DFT results

According to r²SCAN, La4GeBiTe2 (P2/m) has a lattice constant a of 7.968 Å, a lattice constant b of 4.579 Å and a lattice constant c of 7.982 Å.

At the r²SCAN level, a substitutional Ti impurity at the Pb site in lead oxide PbO2 (No. 62) (1 in every 8 substituted) shows a lattice constant a of 8.007 Å, a lattice constant b of 3.484 Å, a lattice constant c of 5.591 Å, a mean distance from the doped site to its 7 nearest neighbours of 2.107 Å and a change in volume per atom of -2.548 %.